Calculated properties

[PBE0@PBE] ordered Ge0.5Si0.5O2(010) (Cmmm), 9.3 Å thick film: calculated band gap = 4.52 eV
[DFT-r2SCAN] MoPt2-type Ni2V(001), 11.3 Å thick film: WF = 4.94 eV
[PBE+D3(BJ)] 2H-SnS2, freestanding sheet, number of layers: 2: E_vac − E_VBM = 6.72 eV [measured: SnS2 (P-3m1): ionisation energy = 6.44 eV (single crystal, 300 K, slight surface contamination, possible band bending, XPS)]
[CHGNet 0.3.0 (machine-learned potential)] thortveitite-type V2Cd2O7: G_VRH = 18.95 GPa, Young's modulus E in the Hill approximation = 52.18 GPa, Poisson's ratio ν_H in the Hill approximation = 0.377, longitudinal wave speed c_L in a polycrystal = 4.645 km/s, transverse wave speed c_T in a polycrystalline solid = 2.065 km/s, Debye temperature from elastic constants = 281.9 K
[DFT-PBE] Fe8NiCo3 (Pm-3m): near-Fermi-level density of states (DOS, window half-width ≈ 0.4 eV) = 0.814 states/eV per atom, spin polarization P close to the Fermi level = -58.53 %, largest local spin magnetic moment μ_spin = 2.792 μB
[DFT-PBEsol] NbTaSi2C4 (P3m1): lattice parameter a = 3.187 Å, unit cell dimension c = 11.05 Å
[PET-OMat-S (machine-learned potential)] NbTaPdS6 (Cm) (remark: doubtful: it includes the strain energy of another functional's geometry): formation energy per atom = -0.81 eV per atom
[DFT-PBE] ordered Al0.5Ga1.5O3 (Cm): calculated density = 5.214 g/cm³, mean NN distance = 1.877 Å, lattice parameter a = 12.30 Å, unit cell dimension b = 3.037 Å, unit cell dimension c = 5.835 Å, angle between the a and c axes of the conventional cell = 104.0 deg
[SCAN] Co4NbTi (F-43m), point defect Ti_Nb⁰, 24-atom supercell, referenced to the pure elements (remark: doubtful: it includes the strain energy of another functional's geometry): E_form = -0.64 eV
[DFT-PBE] β-Ge3N4(0001), 4.7 Å thick film: mean NN distance = 1.815 Å, film thickness measured between the outermost atomic centers = 3.851 Å, closest atom–atom distance = 1.762 Å
[DFT-PBEsol] RuCoNi3Al5 (Amm2): net spin moment = 0.07 μB/atom
[DFT-PBEsol] ordered Ga0.4Al0.6Sb(100) (C2), 14.6 Å thick film: electron affinity = 4.19 eV